Simulation summary

## hydrogen adatom on iodine-precovered rhodium (111) (4.0 × 10¹⁴ I atoms/cm²), in-plane cell area 1.01 nm²
rev-vdW-DF2 results
nearest surface Rh distance from adsorbate H: 1.81 Å